Calculated properties

| crystal | space group | case | method | remark | result |
|---|---|---|---|---|---|
| HfRhPdSn | F-43m | neutral Hf vacancy, 32-atom cell, from the pure elements | rMS-RPBEl | doubtful: it includes the strain energy of another functional's geometry | defect formation enthalpy ΔHf 2.17 eV |
| Y5PtS4 | I4/mmm | Pt_Y^0 (next to 6 S), 30-atom cell | DFT-PBEsol | - | mean radial shift ⟨Δr⟩ of the defect's first neighbours (negative if inward) 0.018 Å; maximum displacement of a host atom from its unrelaxed position 0.260 Å |
| In3Ga2PSb4 | R3m | Te substituting for Sb (site 2 of 4), 1 in 16 | DFT-r2SCAN | - | mean density of states in a window of roughly ±0.4 eV centred on EF 0.096 states/eV per atom |
| FrLiWO4 | I-4 | Ni_Li, 1 in 4 | PBEsol+SOC | - | net spin magnetic moment per cell 0.995 Bohr magnetons; max. atomic spin moment ms 0.896 Bohr magnetons; magnitude of the largest atomic orbital magnetic moment 0.206 Bohr magnetons |
| CaAu2Ge2 | Fmmm | - | DFT-PBEsol | - | mean density of states in a window of roughly ±0.4 eV centred on EF 0.311 states/eV per atom |
| Ca2MgO3 | P-3m1 | - | rev-vdW-DF2 | - | hole eff. mass (directional harmonic avg.) 0.907 mₑ |
| HInO2 | P213 | Cd_In, 1 in 8 | GAM | - | net spin magnetic moment per cell 1 Bohr magnetons; max. atomic spin moment ms 0.168 Bohr magnetons |
| ScTa4Fe5(101) slab | P4/mmm | 8.9 Å film | DFT-r2SCAN | - | magnetic moment per atom 0.72 Bohr magnetons per atom |